| formula | space group | system | method | remark | result | measured |
|---|---|---|---|---|---|---|
| film of Mg (10-11) (P63/mmc) on RbLaS2 (10-14) (R-3m) | - | - | r2SCAN+rVV10 with HSE06 band edges | this method failed a lab check: a barrier's change between two metals on one substrate | electron injection barrier 0.389 eV; hole injection barrier 3.04 eV | - |
| Fe3O4 (100) (Fd-3m)/Pd (100) (Fm-3m) interface, coincidence cell 2 | - | - | r2SCAN+rVV10 | - | interface separation energy 2.28 J m-2; shortest nearest-neighbour distance across the interface 2.35 Å; contact potential difference V_CPD -1.20 eV | - |
| AgInSe2 (101) (I-42d)/La2O2Se (0001) (P-3m1) interface, coincidence cell 2 | - | - | r2SCAN+rVV10 | - | interface separation energy 0.693 J m-2; shortest nearest-neighbour distance across the interface 2.09 Å; interface dipole potential step ΔV 1.30 eV | - |
| amorphous SiO2/HfO2 gate stack with 75% Sr–25% Ge oxide dipole layer | - | - | r2SCAN meta-GGA | a learned potential made the glass | threshold-voltage change (ΔVTH) -0.923 V; extra thickness 2.52 Å; energy per cation with respect to the bulk crystalline oxide -0.871 eV | - |
| P63/mmc Ta3AlC2(0001) on Pm-3m ZrIr3(111) | - | - | r2SCAN+rVV10 | - | interface separation energy 5.64 J m-2; shortest nearest-neighbour distance across the interface 2.49 Å; contact potential difference V_CPD 0.116 eV | - |
| NbSe2 (0001) (P63/mmc)/BaTiO3 (100) (P4mm) interface | - | - | r2SCAN+rVV10 | - | shortest nearest-neighbour distance across the interface 3.39 Å; interface dipole potential step ΔV 2.52 eV | - |
| Fd-3m Si(100) on P212121 BeO2H2(011) | - | - | r2SCAN+rVV10 with HSE06 band edges | - | band offset VBM(film) − VBM(substrate) 4.45 eV; band offset CBM(film) − CBM(substrate) -2.04 eV | - |
| Fm-3m BaSe(100) on P-3m1 La2O3(0001) | - | - | r2SCAN+rVV10 with HSE06 band edges | - | band offset VBM(film) − VBM(substrate) 1.34 eV; band offset CBM(film) − CBM(substrate) -1.27 eV | - |
| film of YB4 (001) (P4/mbm) on Sr4As2O (001) (I4/mmm) | - | - | r2SCAN+rVV10 with HSE06 band edges | this method failed a lab check: a barrier's change between two metals on one substrate | electron injection barrier 1.27 eV; hole injection barrier 0.480 eV | - |
| KAlF4 (001) (P4/mbm)/ZnO (10-10) (P63mc) heterointerface | - | - | r2SCAN+rVV10 with HSE06 band edges | - | band offset VBM(film) − VBM(substrate) -2.31 eV; band offset CBM(film) − CBM(substrate) 4.87 eV | - |
| Pd20Te7 (11-20) (R-3)/ZrO2 (001) (P42/nmc) interface | - | - | r2SCAN+rVV10 | this method failed a lab check: work of separation | interface separation energy 0.689 J m-2 | - |
| MgAl2O4 (100) (Fd-3m)/SiGe (110) (F-43m) heterointerface, coincidence cell 2 | - | - | r2SCAN+rVV10 with HSE06 band edges | - | band offset VBM(film) − VBM(substrate) -4.73 eV; band offset CBM(film) − CBM(substrate) 1.54 eV | - |
| film of NdZn (100) (Pm-3m) on AlInN2 (010) (Pmc21) [wurtzite (10-10)] | - | - | r2SCAN+rVV10 with HSE06 band edges | this method failed a lab check: a barrier's change between two metals on one substrate; 4f levels left out | electron injection barrier 0.798 eV; hole injection barrier 1.72 eV | - |
| double perovskite Ba2NiMoO6 | Fm-3m, No. 225 | (111) facet | r2SCAN+U | - | specific surface energy 1.0 J m-2 | - |
| rock-salt VC | Fm-3m | - | r2SCAN meta-GGA | - | crystal density 5.87 g/cm³; ΔE vs. competing phases 72 meV atom⁻¹; cohesive energy (E_coh) 6.68 eV atom⁻¹; electronic DOS g(EF) 0.54 per eV per atom | density 5.77 g/cm³ (specific gravity), cohesive energy 338 kcal/mol |
| Ta3AlC2 (0001) (P63/mmc)/SrBi2Ta2O9 (110) (Cmc21) interface | - | - | r2SCAN+rVV10 | - | shortest nearest-neighbour distance across the interface 1.91 Å; interface dipole potential step ΔV 1.10 eV | - |